The (11-20) surface of L11 PtPd in R-3m (8.4 Å film) was studied in LDA, where its E$_{vac}$ − E$_F$ equals 5.28 eV.